Computed values

[r2SCAN shifted to the HSE06 gap] CrBa₃N₄ (#61): calculated blueshift of the absorption onset from the bandgap = 0.10 eV, threshold energy for direct absorption of 10 per micrometer = 2.69 eV, α_dir(589 nm) = 0.00 per μm, photovoltaic efficiency limit of a 0.5 μm film from direct optical transitions = 14.0 %
[r2SCAN shifted to the HSE06 gap] Rh₂Sr₃O₆ (#167): calculated blueshift of the absorption onset from the bandgap = 0.16 eV, threshold energy for direct absorption of 10 per micrometer = 3.07 eV, α_dir(589 nm) = 0.00 per μm, photovoltaic efficiency limit of a 0.5 μm film from direct optical transitions = 8.8 %
[r2SCAN shifted to the HSE06 gap] ZrAg₂Se₂S (#12): calculated blueshift of the absorption onset from the bandgap = 0.28 eV, threshold energy for direct absorption of 10 per micrometer = 2.25 eV, α_dir(589 nm) = 5.2 per μm, photovoltaic efficiency limit of a 0.5 μm film from direct optical transitions = 24.8 %
[r2SCAN+U shifted to the HSE06 gap] NiV2O6 (P42/mnm): calculated blueshift of the absorption onset from the bandgap = 0.10 eV, threshold energy for direct absorption of 10 per micrometer = 1.90 eV, α_dir(589 nm) = 18 per μm, photovoltaic efficiency limit of a 0.5 μm film from direct optical transitions = 28.1 %